LaCoNiP2 (I-4m2), +2% biaxial strain in the (001) plane / DFT-r2SCAN / magnetic moment: 0.37 μB/atom
Ti3CuRh2 (P4/mmm, tetragonal) / HISS / density of states within about 0.2 eV of the Fermi level: 0.423 states/eV per atom